the yttrium iron telluride Y6FeTe2 (P-62m, no. 189) was studied in PBE, where its max. atomic moment equals 1.60 Bohr magnetons, its magnetization equals 0.03 T, its absolute spin polarisation at the Fermi level equals 15 % and its lowest energy among non-FM spin configurations, referenced to FM equals 14 meV per magnetic atom.
the rubidium niobium chloride RbNbCl3 (P6_3/mmc, no. 194) was studied in r2SCAN+rVV10, where its max. atomic moment equals 1.46 Bohr magnetons and its magnetization equals 0.00 T.
CsWCl5 (C2/m) was studied in r2SCAN+rVV10, where its max. atomic moment equals 1.11 Bohr magnetons, its magnetization equals 0.00 T and its lowest energy among non-FM spin configurations, referenced to FM equals -64 meV per magnetic atom.
NiFeF6 (R32) was studied in r2SCAN+U (remark: the magnetic order is undecided), where its max. atomic moment equals 4.05 Bohr magnetons, its magnetization equals 0.12 T and its lowest energy among non-FM spin configurations, referenced to FM equals -22 meV per magnetic atom.
Within r2SCAN, LiRa2OsO6 (Fm-3m) is found to have a max. atomic moment of 0.45 Bohr magnetons, a magnetization of 0.08 T, an absolute spin polarisation at the Fermi level of 92 % and a lowest energy among non-FM spin configurations, referenced to FM of 17 meV per magnetic atom.
Within r2SCAN+rVV10, ReF6 (R-3m) is found to have a max. atomic moment of 0.43 Bohr magnetons, a magnetization of 0.00 T and a lowest energy among non-FM spin configurations, referenced to FM of -1 meV per magnetic atom.
Within r2SCAN, Mn3SiN4 (I-4m2, no. 119) is found to have a max. atomic moment of 3.06 Bohr magnetons, a magnetization of 0.00 T, an absolute spin polarisation at the Fermi level of 0.0 % and a lowest energy among non-FM spin configurations, referenced to FM of -121 meV per magnetic atom.
the europium iridium phosphide EuIr2P2 (P4/nmm, no. 129) was studied in r2SCAN, where its max. atomic moment equals 6.64 Bohr magnetons, its magnetization equals 0.00 T, its absolute spin polarisation at the Fermi level equals 0.0 % and its lowest energy among non-FM spin configurations, referenced to FM equals -16 meV per magnetic atom.
NbFe3Co4 (Im-3m) was studied in r2SCAN, where its max. atomic moment equals 3.10 Bohr magnetons, its magnetization equals 1.79 T, its absolute spin polarisation at the Fermi level equals 8 % and its lowest energy among non-FM spin configurations, referenced to FM equals 134 meV per magnetic atom.
Within PBE, CsFeSbI7 (R3m) is found to have a max. atomic moment of 3.49 Bohr magnetons, a magnetization of 0.00 T and a lowest energy among non-FM spin configurations, referenced to FM of -9 meV per magnetic atom.
CsCuBr3 (C2221) was studied in r2SCAN+rVV10, where its max. atomic moment equals 0.36 Bohr magnetons, its magnetization equals 0.00 T and its lowest energy among non-FM spin configurations, referenced to FM equals -24 meV per magnetic atom.
Within r2SCAN+U, the rubidium cobalt fluoride RbCoF4 (P4/mmm, no. 123) is found to have a max. atomic moment of 3.09 Bohr magnetons, a magnetization of 0.00 T and a lowest energy among non-FM spin configurations, referenced to FM of -140 meV per magnetic atom.
Within r2SCAN, the thallium silver copper fluoride TlAgCuF5 (C2/c, no. 15) is found to have a max. atomic moment of 0.78 Bohr magnetons and a magnetization of 0.00 T.
Within r2SCAN, Ca2Fe3O7 (P-1) is found to have a max. atomic moment of 3.74 Bohr magnetons, a magnetization of 0.00 T and a lowest energy among non-FM spin configurations, referenced to FM of -117 meV per magnetic atom.
Within r2SCAN+U, the cesium zinc cobalt fluoride Cs3Zn2CoF9 (R-3m, no. 166) (remark: the magnetic order is undecided) is found to have a max. atomic moment of 2.63 Bohr magnetons, a magnetization of 0.14 T and a lowest energy among non-FM spin configurations, referenced to FM of 0.0 meV per magnetic atom.
the barium chromium ruthenium oxide Ba2CrRuO6 (P-3m1, no. 164) was studied in r2SCAN, where its max. atomic moment equals 2.01 Bohr magnetons, its magnetization equals 0.00 T and its lowest energy among non-FM spin configurations, referenced to FM equals -221 meV per magnetic atom.
intermetallic YMnCu (C2/m, no. 12) was studied in r2SCAN, where its max. atomic moment equals 3.91 Bohr magnetons, its magnetization equals 0.00 T, its absolute spin polarisation at the Fermi level equals 0.0 % and its lowest energy among non-FM spin configurations, referenced to FM equals -13 meV per magnetic atom.
the thallium vanadium chloride Tl2VCl5 (P4/mmm, no. 123) was studied in r2SCAN+U, where its max. atomic moment equals 1.75 Bohr magnetons, its magnetization equals 0.00 T and its lowest energy among non-FM spin configurations, referenced to FM equals -13 meV per magnetic atom.
Within r2SCAN, NaMnTe2 (Fd-3m) is found to have a max. atomic moment of 4.22 Bohr magnetons, a magnetization of 0.44 T, an absolute spin polarisation at the Fermi level of 100 % and a lowest energy among non-FM spin configurations, referenced to FM of 35 meV per magnetic atom.
the lithium vanadium molybdenum chloride LiVMoCl6 (Fdd2, no. 43) was studied in PBE, where its max. atomic moment equals 2.25 Bohr magnetons and its magnetization equals 0.00 T.
the neodymium chromium nitride Nd2CrN3 (Immm, no. 71) was studied in PBE (remark: 4f moments left out), where its max. atomic moment equals 1.57 Bohr magnetons, its magnetization equals 0.00 T, its absolute spin polarisation at the Fermi level equals 0.0 % and its lowest energy among non-FM spin configurations, referenced to FM equals -35 meV per magnetic atom.
Within r2SCAN, the protactinium cobalt germanide PaCo2Ge2 (I4/mmm, no. 139) is found to have a max. atomic moment of 1.07 Bohr magnetons, a magnetization of 0.17 T and an absolute spin polarisation at the Fermi level of 23 %.
Within r2SCAN, cobalt dioxide (CoO2) (I4/m, no. 87) is found to have a max. atomic moment of 0.65 Bohr magnetons, a magnetization of 0.00 T and a lowest energy among non-FM spin configurations, referenced to FM of -3 meV per magnetic atom.
RbV2HS2 (P4/mmm, no. 123) was studied in r2SCAN, where its max. atomic moment equals 1.64 Bohr magnetons, its magnetization equals 0.00 T and its lowest energy among non-FM spin configurations, referenced to FM equals -410 meV per magnetic atom.